Calculated properties

According to PET-MAD-S 1.6 (machine-learned potential), orthorhombic Cd3Hg2S4Te in Imm2, #44 (under biaxial strain of +3% in the (100) plane) has a strain energy Es of 11.82 meV/atom and an average in-plane stress (tensile positive) of 2.266 GPa.
According to rVV10, InAl3Te4 in P63mc has an electron effective mass m* of 0.33 m_e.
At the GGA-PBEsol level, cubic AlNbO4 in F-43m, #216 (6 GPa) shows a lowest zone-center optical phonon frequency (negative if imaginary) of -130.7 1/cm, a mean high-frequency relative permittivity of 2.315, a long-wavelength index of refraction (isotropic average) of 1.522 and a refractive index difference ne − no of 0.000.
At the HSE level, rhombohedral SeTeY2 in R3m, #160 ([11-20] axis strained by +1.5%, remaining dimensions unchanged) shows a density of states N(E) averaged over approximately EF ± 0.2 eV of 0.105 states/eV per atom, a strain energy Es of 2.146 meV/atom and a tension-positive uniaxial stress of 1.718 GPa.
According to HSEsol, LaIrSiP in P4/nmm has a calculated energy gap of 0.00 eV.
According to HSE, LiInSn2O6 in R3 has a calculated energy gap of 3.33 eV.
At the rVV10 level, CO2 in R-3c (at 2 GPa) shows a lowest zone-center optical phonon frequency (negative if imaginary) of 46.17 1/cm.
According to r2SCANh, orthorhombic Ba2O5RbTa in Immm, #71 (under biaxial strain of -1.6% in the (010) plane) has a calculated direct band gap of 4.750 eV.
According to r²SCAN, tetragonal AgClSSr in P4/nmm, #129 (uniaxially strained by +2.4% along [001]) has a calculated direct band gap of 1.609 eV.
At the GGA-PBEsol level, LaIrGa3 in I4mm shows a lowest zone-center optical phonon frequency (negative if imaginary) of 61.80 1/cm.
According to MACE-MPA-0 (machine-learned potential), In2GaAl2P5 in I-4m2 (remark: without LO-TO splitting) has a highest Γ-point phonon frequency of 415 1/cm.
According to PET-OMat-S+D3(BJ) (machine-learned potential), solid hydrogen peroxide (HO) in P41212, #92 (+2.4% equibiaxial strain in (110), other strain components zero) has a lowest zone-center optical phonon frequency (negative if imaginary) of 79.86 1/cm.
According to HSE12, orthorhombic Ni2O5S7Ta4 in Amm2, #38 has a max. atomic spin moment ms of 1.126 μB.
According to HSE, linzhiite (FeSi2) (uniaxially strained by -2% along [001]) (remark: without LO-TO splitting) has a highest Γ-point phonon frequency of 620 1/cm.
At the PBEsol+SOC level, tetragonal AlMn in P4/mmm, #123 (5 GPa) shows a density of states N(E) averaged over approximately EF ± 0.2 eV of 0.987 states/eV per atom, a max. atomic spin moment ms of 1.782 μB and a maximum absolute local orbital moment of 0.033 μB. When AlMn (τ, P4/mmm) at ambient pressure is measured, the ordered moment is 1.94 μB (for Mn).
According to r²SCAN, orthorhombic AuKPRb in Ama2, #40 has a hole eff. mass (directional harmonic avg.) of 1.726 m_e.
At the LDA level, rhombohedral GeSc2Te in R3m, #160 shows a ΔHf of -1.04 eV per atom.
According to SOGGA, Ru2Cu in I4/mmm has a density of states N(E) averaged over approximately EF ± 0.2 eV of 0.718 states/eV per atom, an average electron speed at the Fermi level of 5.098 10⁵ m/s, a ħω_p (directional average) of 6.567 eV, an in-plane Drude plasma frequency of 7.177 eV, an intraband plasma energy for polarisation parallel to the c axis of 5.134 eV and a product of resistivity and electron mean free path, averaged over directions of 6.740 10⁻¹⁶ Ω m².
According to LDA, BiNbO4 in Cmc21 has a ΔHf of -2.56 eV per atom.
According to HSE, ZnZrN2 in I-42d has a calculated direct band gap of 3.529 eV.
At the GGA-PBEsol level, monoclinic Cu2MgS2Se2Si in C2, #5 (remark: doubtful) shows a mean high-frequency relative permittivity of 7.729 and a long-wavelength index of refraction (isotropic average) of 2.780.
According to M06-SX, monoclinic AlB3P4 in Cm, #8 (under biaxial strain of +1.6% in the (010) plane) has a calculated direct band gap of 1.462 eV.
At the r²SCAN level, rhombohedral AlInO6SnSr in R3, #146 shows a maximum phonon frequency at Γ (simulation cell) of 686.9 1/cm and an enthalpy of mixing ΔH_mix from the R3 end members SrIn2SnO6 and SrAl2SnO6 of -2.172 meV/atom.
At the GGA-PBEsol level, Ta3Ge4Si2 in C222 shows a V/N of 15.3 Å^3/atom.
According to r²SCAN, orthorhombic OSnTi2 in Cmmm, #65 has a V/N of 15.7 Å^3/atom.
According to WC, Rb2PdF3Cl in Amm2 (remark: doubtful) has a hole eff. mass (directional harmonic avg.) of 2.231 m_e.
According to r²SCAN, tetragonal NiRh5 in P4/mmm, #123 ([001] axis strained by +2%, remaining dimensions unchanged) has a calculated energy gap of 0.00 eV.
At the LDA level, rhombohedral CS2 in R-3c, #167 (2 GPa) shows a V/N of 19.7 Å^3/atom.
At the r²SCAN level, cubic BiHgNaSr in F-43m, #216 shows an a-axis length of 7.895 Å, a crystallographic density Dx of 7.022 g/cc and an average nearest-neighbor distance of 3.419 Å.
At the DD-r2SCANH level, Hf3GeO8 in I-42m shows a calculated energy gap of 7.24 eV.
At the r2SCAN+rVV10 level, tetragonal Al3Ge3Ni4Ta2 in I4/mmm, #139 shows a density of states N(E) averaged over approximately EF ± 0.4 eV of 0.290 states/eV per atom.
At the LDA level, tetragonal FeNb2Ta2 in I4/mmm, #139 shows a net magnetization of 0.08 μ_B/atom.